InPbI2Br (Cm, #8) by HSE06 → mean atomic volume 44.2 Å³ per atom
TiIrRhAl (I-4m2, #119) by PBEsol → mean atomic volume 14.0 Å³ per atom